Ca2LaRh(110) (space group Cmcm, orthorhombic), 11.2 Å film by DFT (r2SCAN) -> surface energy 0.82 J m-2
WGeAs (space group C2/m), (010) surface, 9.8 Å film by DFT (PBEsol) -> surface energy 1.91 J m-2